First-principles data

We ran RPBE ΔSCF on r2SCAN+rVV10 geometries on a surface Ni atom (bonded to 4 Si, and to Zr of the adsorbate; 0.1 Å below the adsorbate-free surface's top heavy atom) beside intact adsorbed Zr(NMe2)4 on clean NiSi(010) surface (indexed in Pnma with b as the shortest axis) (coverage = 0.44/nm2) (remark: its lab check passed, but had no case like this; the thin slab distorts; the surface is metastable, as it has a lower form; partly dissociated, with a bond stretched by over 18%) and found that its Ni 2p3/2 BE shift from the substrate signal is -0.60 eV.